Computed values

Compound & Space group & Case & measured & Theory & Result \\
\hline
ZrCo$_{2}$Si$_{2}$ & I4/mmm, tetragonal & Ga atom occupying a Zr lattice site (Ga$_{\mathrm{Zr}}$), substituted fraction x = 1/5 & - & PET-MAD-S 1.6 (machine-learned potential) & substitution energy 3.88 eV \\
tetragonal PbTiO3 & P4mm & Ge substituting for O (1-fold site), 1 in 18 & - & HSE06 & unit-cell parameter a 3.805 Å; unit-cell edge length c 5.057 Å; mean dopant–nearest-neighbour distance 2.437 Å; relative change in mean atomic volume 7.878 % \\
SbSe2 & R-3m & sheet, 2 layers & - & LDA & energy of cleavage 0.30 J m⁻² \\
Mn$_{9}$SiGe$_{2}$ & P$\bar{3}$m1, trigonal & - & - & PBEsol+DMFT & max. long-lived d moment (PM state) 2.701 μB; largest instantaneous d-shell magnetic moment 3.111 μB \\
MnCr$_{2}$TiO$_{8}$ & Cm, monoclinic & - & - & r²SCAN & transverse elastic wave velocity in the polycrystal 4.339 km/s; Debye temperature from elastic constants 649.6 K \\
HgZn4SeTe4 & R3m & - & - & Stillinger-Weber (force field) & C44 20.19 GPa; ν (Hill average) 0.333; longitudinal wave speed c$_{L}$ in a polycrystal 3.598 km/s; transverse elastic wave velocity in the polycrystal 1.801 km/s; Debye temperature from elastic constants 197.8 K \\
CuRh2O4 & Fd-3m & neutral Cu vacancy, 28-atom cell & - & r²SCAN & average displacement of first-nearest-neighbor atoms away from the defect site 0.133 Å; maximum host-atom displacement 0.134 Å \\
chalcopyrite SnZnN$_{2}$ & - & (110) surface, thickness t = 5.0 Å & - & PBEsol & calculated direct band gap 0.622 eV \\
ZnS & P3m1 & - & ZnS (β, F-43m): band gap 3.6 eV (0 K) & RS-DDH & calculated max. energy gap near E$_{F}$ 3.644 eV; calculated E$_{gap}$ (HOMO-LUMO) 3.644 eV \\
alpha-Rb2Te & Pnma & (010) surface, 11.0 Å film & Rb2Te (phase not stated): ionisation energy 3.7 eV (photoemission threshold) & HSE06 & E$_{vac}$ − E$_{VBM}$ 3.63 eV \\
Pt$_{4}$HfS$_{4}$Se$_{6}$ & Cm, monoclinic & - & - & r2SCAN+D3(BJ) & m$_{h}$* (harmonic average over directions) 0.748 m0 \\
Bi$_{3}$AsS$_{3}$ & P2$_{1}$/m, monoclinic & (010) surface, thickness t = 8.2 Å & - & r2SCAN+D3(BJ) & conduction band minimum below the vacuum level 4.23 eV \\